Simulation summary

compound	symmetry	case	method	remark	result	experiment
TcGaGe	I4/mmm	-	r²SCAN	-	incompressibility 144 GPa	-
Th2Al(112) surface	I4/mcm	-	r²SCAN	-	work function 3.27 eV	-
Cu16Fe7PdSn8Se32	I-42m	-	HSE	-	calculated band gap 0.32 eV	-
LaZn2Al2	I4/mmm	-	r²SCAN	-	calculated band gap 0.00 eV	-
Zr2TiRh3	Immm	-	r²SCAN	-	V/N 17.0 Å³/atom	-
Ca5Ge3O11	P-1	-	HSE	-	calculated minimum direct band gap 5.19 eV; calculated Eg (with SOC) 5.19 eV	-
ditantalum nitride	P-3m1	-	r²SCAN	-	D_calc 15.60 g/cm3; energy relative to competing phases 121 meV atom⁻¹; cohesive energy of the solid 7.77 eV/atom; density of states at the Fermi energy 0.38 per eV per atom	Ta2N (P63/mmc): density = 15.6 g/cm³ (300 K, bulk material), cohesive energy = 7.98 eV per atom (atomization enthalpy at 298 K, thermochemical cycle)
AuAsO4	C2/c	-	HSE	-	calculated band gap 3.70 eV	-
Rb2NpF6	Cmcm	-	r²SCAN	-	magnetic moment 0.00 Bohr magnetons per atom	-
GdMgPd(21-30) surface	P-62m	-	r²SCAN	-	E_surf 1.10 J m⁻²	-
B2 ScRh	Pm-3m	(211) surface	r²SCAN+rVV10	-	work function 3.47 eV	-
Ag2ZnSiTe4(001) surface	I-4	-	r²SCAN	may be polar	E_surf 0.42 J m⁻²	-
cobalt chromite spinel(100) surface	-	-	r²SCAN+U	-	adsorption energy of atomic hydrogen on a surface anion -1.28 eV	-
arsenopyrite-type rhodium diantimonide(010) surface	-	-	r²SCAN	-	work function 4.68 eV	-
Pt3Ru(SO4)4	P-1	-	r²SCAN	-	ΔEf -0.96 eV/atom	-
Fe6CoGe(0001) surface	R-3m	-	r²SCAN	-	ΔE_O* (r2SCAN) -0.618 eV	-
Mo32TeS63	P3m1	-	HSE	-	calculated band gap 1.43 eV	-
Ca2Pt3O8	C2/m	-	r²SCAN	-	shear modulus μ 44 GPa; Young's modulus 120 GPa	-
YNiSi2	Cmcm	-	r²SCAN	-	ΔEf -0.87 eV/atom	-
SrV2O5	Pmmn	(021) surface	r²SCAN+U	-	E_surf 0.85 J m⁻²	-
MgMnF5	P-1	start: r²SCAN	G₀W₀@r²SCAN	-	QP gap Eg from r2SCAN-based G0W0 4.87 eV; smallest same-spin direct gap from G0W0 on top of r²SCAN 5.05 eV; energy separation between spin-up and spin-down conduction band edges from one-shot GW on r2SCAN 0.63 eV; exchange splitting of the valence band maximum from G₀W₀ on top of r²SCAN 0.04 eV	-
Ti4Ga3C6	P63/mmc	-	r²SCAN	-	incompressibility 205 GPa	-
GdPdAl	Pnma	-	r²SCAN	-	maximum magnetic moment on an individual atom 7.11 Bohr magnetons; magnetization 0.00 T; abs((N_↑ − N_↓)/(N_↑ + N_↓)) at EF 0.00 %; magnetic energy difference ΔE = E_other − EFM (lowest-energy other order) -9 meV per magnetic atom	-
SrPbO2	Pmmn	-	r²SCAN+rVV10	-	V/N 20.8 Å³/atom	-
MgAl2GeN4	Pmn21	(120) surface	r²SCAN+rVV10	-	E_surf 2.33 J m⁻²	-
ErInO3	P63cm	-	HSE	4f levels left out	calculated minimum direct band gap 3.77 eV	-
IrBi2	P21/c	-	r²SCAN+rVV10	-	ΔEf -0.06 eV/atom	-
Mg6SiO8	Fm-3m	-	r²SCAN	-	magnetic moment 0.00 Bohr magnetons per atom	-
germanium ditelluride	I-42d	-	HSE06 with spin-orbit coupling where it matters, at 300 K	-	hole density-of-states effective mass (HSE06) 0.40 m_0	-
BaPdAs2(150) surface	Cmcm	-	r²SCAN	-	E_surf 0.67 J m⁻²	-
PdGe64	R-3m	-	r²SCAN	-	calculated band gap 0.05 eV	-
BaSrO2	R-3m	-	the study of doping limits (r²SCAN, against HSE06's band edges)	-	EC − EF at the n-type doping limit -0.29 eV; lowest Fermi level attainable by p-type doping, referenced to the VBM 0.43 eV	-